## cubic W (Im-3m), migration of the B interstitial, B in 4-fold W coordination at the rate-determining saddle point for three-dimensional diffusion
DFT-r2SCAN results
q_Bader(B): -0.92 e
V_Bader(B): 8.5 Å³